DFT (PBEsol) predicts that nitrogen-doped polar orthorhombic HfO2 (space group Pca2_1), N on 3.12% of anion sites, compensating V_O on 1.56% of O sites (coherent with the polar phase's (111) plane at 0% biaxial strain, in its own energetically preferred orientation, Hf32O61N2 simulation cell) (remark: not checked against measurements) has a shortest edge length of the pseudo-cubic unit cell of 5.019 Å, a pseudocubic lattice parameter b_pc, with a_pc ≤ b_pc ≤ c_pc of 5.058 Å and a longest pseudocubic lattice constant of 5.235 Å.
r2SCAN meta-GGA predicts that Sr-doped antipolar orthorhombic Pbca Hf0.5Zr0.5O2 with 3.12% Sr on the cation sites and 1.56% charge-compensating O vacancies on the O sites (lattice-matched to the polar phase's (001) plane under -2% biaxial strain, own minimum-energy orientation, cation disorder from a single Zr16Hf15SrO63 SQS) (remark: not checked against measurements) has a shortest edge length of the pseudo-cubic unit cell of 4.956 Å, a pseudocubic lattice parameter b_pc, with a_pc ≤ b_pc ≤ c_pc of 5.172 Å and a longest pseudocubic lattice constant of 5.278 Å.
DFT-LDA gives ZrO2 in the polar orthorhombic Pca2_1 phase (pinned to the (011) surface mesh of the polar phase at -3% biaxial strain, own lowest-energy film orientation) (remark: not checked against measurements) a shortest edge length of the pseudo-cubic unit cell of 5.024 Å, a pseudocubic lattice parameter b_pc, with a_pc ≤ b_pc ≤ c_pc of 5.034 Å and a longest pseudocubic lattice constant of 5.057 Å.
DFT-LDA predicts that the tetragonal P42/nmc phase of HfO2 with La (3.12% of cation sites) and Y (3.12% of cation sites), charge-balanced by vacancies on 1.56% of the O sublattice (no applied stress, one SQS realization with cell contents Hf30LaYO63) (remark: not checked against measurements; the tetragonal cell is distorted, and is tetragonal only on average) has a shortest edge length of the pseudo-cubic unit cell of 5.046 Å, a pseudocubic lattice parameter b_pc, with a_pc ≤ b_pc ≤ c_pc of 5.047 Å and a longest pseudocubic lattice constant of 5.108 Å.
HSE06 hybrid DFT gives P21/c HfO2 co-doped with 12.5% La and 6.25% Si on the cation sublattice, charge-compensated by vacancies on 3.12% of O sites (no applied stress, one SQS realization with cell contents Hf26La4Si2O62) (remark: not checked against measurements; the monoclinic phase is strongly distorted; a more distorted form of the stress-free monoclinic phase is lower) a shortest edge length of the pseudo-cubic unit cell of 5.191 Å, a pseudocubic lattice parameter b_pc, with a_pc ≤ b_pc ≤ c_pc of 5.217 Å and a longest pseudocubic lattice constant of 5.390 Å.
DFT (PBEsol) gives In-doped antipolar orthorhombic Pbca ZrO2 with 6.25% In on the cation sites and 1.56% charge-compensating O vacancies on the O sites (lattice-matched to the polar phase's (001) plane under +2% biaxial strain, own minimum-energy orientation, cation disorder from a single Zr30In2O63 SQS) (remark: not checked against measurements) a shortest edge length of the pseudo-cubic unit cell of 4.951 Å, a pseudocubic lattice parameter b_pc, with a_pc ≤ b_pc ≤ c_pc of 5.161 Å and a longest pseudocubic lattice constant of 5.362 Å.
r2SCAN meta-GGA predicts that Sc+Mo co-substituted Hf0.5Zr0.5O2 with the tetragonal P42/nmc structure (cation-site fractions: 12.5% Sc, 6.25% Mo) (no applied stress, one SQS realization with cell contents Hf13Zr13Sc4Mo2O64) (remark: not checked against measurements) has a shortest edge length of the pseudo-cubic unit cell of 5.069 Å, a pseudocubic lattice parameter b_pc, with a_pc ≤ b_pc ≤ c_pc of 5.082 Å and a longest pseudocubic lattice constant of 5.205 Å.
DFT (PBEsol) predicts that antipolar orthorhombic (Pbca) Hf0.5Zr0.5O2 with Y on 6.25% of the cation sites and Ta on 6.25% of the cation sites (clamped to the polar phase's (001) plane at -2% biaxial strain, in its own lowest orientation, one quasi-random Hf14Zr14Y2Ta2O64 cell) (remark: not checked against measurements) has a shortest edge length of the pseudo-cubic unit cell of 4.943 Å, a pseudocubic lattice parameter b_pc, with a_pc ≤ b_pc ≤ c_pc of 5.142 Å and a longest pseudocubic lattice constant of 5.242 Å.